DFT results

m-hafnium oxide, F-vacancy pair (F_O–V_O), charge 0, spin 1/2, on the O site with 4 Hf at a mean 2.20 Å and the O site with 3 Hf at a mean 2.08 Å, about C1 symmetry, nucleus: O with 4 Hf at 2.11 to 2.25 Å, 3.92 Å from the atom with the most spin | r2SCAN on HSE06 geometries (remark: in a test radical the isotropic part was over 25% off the all-electron value) | isotropic hyperfine parameter a for ¹⁷O -8.68 MHz | anisotropic ¹⁷O hyperfine coupling constant b (A∥ = a + 2b) -3.67 MHz
low quartz (silica), Sn-vacancy pair (Sn_Si–V_O), charge -1, spin 1/2, about C1 symmetry, nucleus: O with 1 Si at 1.58 Å and 1 Sn at 2.02 Å, 2.02 Å from the atom with the most spin | DD-PBE0 on HSE06 geometries | isotropic hyperfine parameter a for ¹⁷O -28.1 MHz | anisotropic ¹⁷O hyperfine coupling constant b (A∥ = a + 2b) -4.32 MHz | nuclear quadrupole coupling constant of ¹⁷O -4.46 MHz | spin-up minus spin-down electron count in the atom's Voronoi cell 0.026 electrons
α-alumina, Hf dopant on an Al site, charge 0, spin 1/2, about C3 symmetry, nucleus: O with 4 Al at 1.86 to 1.98 Å, 3.3 Å from the atom with the most spin, mean of 3 alike | r2SCAN on HSE06 geometries (remark: in a test radical the isotropic part was over 25% off the all-electron value) | isotropic hyperfine parameter a for ¹⁷O -26.0 MHz | anisotropic ¹⁷O hyperfine coupling constant b (A∥ = a + 2b) -2.21 MHz
β-Ga2O3 in C2/m, Mn on Ga's site, charge 0, spin 2, on the Ga site with 6 O at a mean 2.00 Å, about C1 symmetry, nucleus: O with 3 Ga at 1.84 to 2.03 Å and 1 Mn at 2.21 Å, 2.21 Å from the atom with the most spin | HSE06 | isotropic hyperfine parameter a for ¹⁷O -12.0 MHz | anisotropic ¹⁷O hyperfine coupling constant b (A∥ = a + 2b) -2.42 MHz | spin-up minus spin-down electron count in the atom's Voronoi cell 0.057 electrons | integrated s spin density inside the atomic PAW sphere 0.005 electrons | net p-electron spin within the atom's projector augmented-wave sphere 0.037 electrons